{"formula": "CHC(O)CF(O)O* → CHCO* + OCFO* on Cu(111)", "xc": "optB88-vdW//rev-vdW-DF2", "remark": "the same calculation in rev-vdW-DF2 missed its lab check", "forward barrier Ea,fwd, referenced to the adsorbed reactant [eV]": 0.50}